| Formula | Symmetry | Method | Result |
|---|---|---|---|
| Rb2Cu2NiCl6 | P-1 | r2SCAN+U+rVV10 shifted to the HSE06 gap | real part of the refractive index at 589 nm with the electric field 15° off the b axis 1.79; refractive index n for 589 nm light polarised at 44° to the c axis 1.79; refractive index (589 nm, nearly ⊥ bc plane) 1.88 |
| orthorhombic Sn7GeO16 | Immm | r2SCAN shifted to the HSE06 gap | index of refraction for a-polarized light (589 nm) 1.96; nb(589 nm) 1.95; refractive index n in the crystallographic c direction at λ = 589 nm 2.03 |
| monoclinic sulfuric acid | P21/c | r2SCAN+rVV10 shifted to the HSE06 gap | refractive index n for 589 nm light polarised at 27° to the c axis 1.54; RI at 589 nm (vibration direction 45° from a) 1.59; nb(589 nm) 1.60 |
| CaCF | C2/m | r2SCAN shifted to the HSE06 gap | refractive index at 589 nm approximately along c* 1.68; RI at 589 nm (vibration direction 5° from a) 1.75; nb(589 nm) 1.96 |
| orthorhombic NaLaUS4 | Imma | r2SCAN+rVV10 shifted to the HSE06 gap | index of refraction for a-polarized light (589 nm) 2.91; nb(589 nm) 2.24; refractive index n in the crystallographic c direction at λ = 589 nm 2.31 |
| tetragonal KAgAu2F8 | I-4 | r2SCAN shifted to the HSE06 gap | no(589 nm) 2.08; refractive index n in the crystallographic c direction at λ = 589 nm 1.56 |
| trigonal NaGaHfBr6 | P-31c | r2SCAN+rVV10 shifted to the HSE06 gap | no(589 nm) 2.15; refractive index n in the crystallographic c direction at λ = 589 nm 2.16 |
| triclinic C34H32N4O8Zn2 | P-1 | r2SCAN+rVV10 shifted to the HSE06 gap | refractive index n for 589 nm light polarised at 23° to the c axis 1.63; real part of the refractive index at 589 nm with the electric field 21° off the b axis 1.80; RI (589 nm, ⊥ bc plane) 1.86 |
| hexagonal LaTeF | P-6m2 | r2SCAN shifted to the HSE06 gap | no(589 nm) 2.76; refractive index n in the crystallographic c direction at λ = 589 nm 3.10 |
| monoclinic K3TlNp2Se6 | C2/m | r2SCAN+rVV10 shifted to the HSE06 gap | refractive index n for 589 nm light polarised at 13° to the c axis 2.41; RI at 589 nm (vibration direction 26° from a) 2.60; nb(589 nm) 2.80 |
| monoclinic Pb2Te3 | C2/c | r2SCAN shifted to the HSE06 gap + spin-orbit coupling | refractive index n for 589 nm light polarised at 14° to the c axis 4.36; RI at 589 nm (vibration direction 32° from a) 4.26; nb(589 nm) 4.85 |
| PbThTe3 | P21/m | r2SCAN+rVV10 shifted to the HSE06 gap | refractive index n for 589 nm light polarised at 30° to the c axis 4.51; RI at 589 nm (vibration direction 51° from a) 4.86; nb(589 nm) 4.90 |
| trigonal NaTlCeF6 | P-31c | r2SCAN shifted to the HSE06 gap | no(589 nm) 1.60; refractive index n in the crystallographic c direction at λ = 589 nm 1.58 |
| monoclinic TlPb3Br7 | C2/m | r2SCAN+rVV10 shifted to the HSE06 gap | refractive index n for 589 nm light polarised at 16° to the c axis 2.35; RI at 589 nm (vibration direction 33° from a) 2.41; nb(589 nm) 2.50 |
| tetragonal Rb4US5 | I4 | r2SCAN shifted to the HSE06 gap + spin-orbit coupling | no(589 nm) 2.41; refractive index n in the crystallographic c direction at λ = 589 nm 2.18 |
| monoclinic NaZn(BH4)3 | P21/c | r2SCAN shifted to the HSE06 gap | nb(589 nm) 1.57; RI (589 nm, ⊥ bc plane) 1.62; refractive index n in the crystallographic c direction at λ = 589 nm 1.62 |